First-principles data

DFT-PBEsol gives Ge grain boundary diffusion along the Σ9 (221)[1-10] symmetric tilt boundary in fcc Al (remark: the same calculation in r2SCAN missed its lab check) a segregation energy from the Al lattice interior, most stable bulk site as reference (negative = stable segregation) of -0.23 eV.